DFT results

HfTi3AlN3 (hafnium titanium aluminum nitride) (#187), [11-20] axis strained uniaxially by -2% by GGA-PBEsol → lattice parameter a 3.023 Å, cell length c 23.66 Å, density 7.022 g/cc, mean nearest-neighbour distance 2.183 Å, minimum first-shell distance around Hf 2.183 Å, maximum first-shell Hf–neighbour separation r_max 2.218 Å
Sr2ZrNbO6 (P4/mmm) by GGA-PBE → lattice parameter a 4.117 Å, cell length c 8.241 Å, density 5.414 g/cc, mean nearest-neighbour distance 2.213 Å, minimum first-shell distance around Sr 2.895 Å, maximum first-shell Sr–neighbour separation r_max 2.929 Å